* InGaZnO4 (amorphous), Ga atom (bonded to 4 O; 3.92 Å from the defect) at interstitial H (charge -1; as a hydroxyl; nearest metals Ga at 2.4 Å, Ga at 2.6 Å, Zn at 2.9 Å, In at 2.9 Å and Zn at 3.0 Å): r2SCAN meta-GGA (remark: such values missed their lab check; a learned potential made the glass; it may ionize in a larger cell; metals trap two of the electrons, and in HSE06 such forms are almost never as stable as charge +1; includes a lasting rearrangement of the glass) ⁷¹Ga quadrupole coupling C_Q (eQV_zz/h) 13.5 MHz, electric field gradient asymmetry parameter 0.56
* amorphous oxide of In and Ga in the atomic ratio 1:2, Ga atom (bonded to 6 O; 2.85 Å from the defect) at interstitial H (charge -1; as H on metal; nearest metals Ga at 1.8 Å, In at 1.9 Å, In at 2.7 Å, Ga at 2.9 Å and Ga at 3.4 Å): HSE06 on r²SCAN geometries (remark: such values missed their lab check; a learned potential made the glass; usually not the lowest form at this charge) ⁷¹Ga quadrupole coupling C_Q (eQV_zz/h) 30.0 MHz
* amorphous In-Ga-Zn oxide (In:Ga:Zn = 3:1:1), Ga atom (bonded to 4 O; 3.13 Å from the defect) at interstitial H (charge +1; as a hydroxyl; nearest metals Zn at 2.4 Å, Zn at 2.4 Å, In at 2.6 Å, Zn at 2.8 Å and Zn at 2.9 Å): r2SCAN meta-GGA (remark: such values missed their lab check; a learned potential made the glass) ⁷¹Ga quadrupole coupling C_Q (eQV_zz/h) 15.4 MHz, electric field gradient asymmetry parameter 0.32
* amorphous multicomponent oxide with In, Ga and Zn cations in a mole ratio of 2:1:1, Ga atom (with a share of the trapped electrons; neighbours O at 1.84, 1.96 and 2.04 Å; nearest metal In at 2.66 Å; 1.62 Å from the defect) at an O vacancy holding one H (charge -1; as H on metal; the missing O was bonded to 3 In and 1 Zn; nearest metals Ga at 1.6 Å, In at 1.7 Å, In at 2.4 Å, Zn at 3.0 Å and In at 3.6 Å): r2SCAN meta-GGA (remark: such values missed their lab check; a learned potential made the glass; metals trap two of the electrons, and in HSE06 such forms are almost never as stable as charge +1) ⁷¹Ga quadrupole coupling C_Q (eQV_zz/h) -25.3 MHz, electric field gradient asymmetry parameter 0.78
* Ga2O3 (amorphous), Ga atom (bonded to 5 O; to 4 O without the defect; 3.82 Å from the defect) at interstitial H (charge -1; as H on metal; nearest metals Ga at 1.6 Å, Ga at 2.1 Å, Ga at 2.8 Å, Ga at 2.8 Å and Ga at 3.5 Å): HSE06 on r²SCAN geometries (remark: such values missed their lab check; a learned potential made the glass; usually not the lowest form at this charge) ⁷¹Ga quadrupole coupling C_Q (eQV_zz/h) 16.0 MHz
* amorphous multicomponent oxide with In, Ga and Zn cations in a mole ratio of 1:3:2, Ga atom (neighbours O at 1.84, 1.86 and 1.91 Å; H at 1.60 Å; nearest metal Ga at 2.84 Å; 1.6 Å from the defect) at an O vacancy holding one H (charge +1; as H on metal; the missing O was bonded to 1 In and 3 Ga; nearest metals Ga at 1.6 Å, Ga at 2.3 Å, In at 2.4 Å, Ga at 2.5 Å and Ga at 3.1 Å): r2SCAN meta-GGA (remark: such values missed their lab check; a learned potential made the glass) ⁷¹Ga quadrupole coupling C_Q (eQV_zz/h) 17.9 MHz, electric field gradient asymmetry parameter 0.58
* amorphous In-Ga-Zn oxide (In:Ga:Zn = 2:2:1), Ga atom (bonded to 4 O at 1.82 to 1.89 Å) (the higher in coupling of 2 such), defect-free, quenched sample 1: r²SCAN with semicore states (remark: such values missed their lab check; a learned potential made the glass) ⁷¹Ga quadrupole coupling C_Q (eQV_zz/h) 10.1 MHz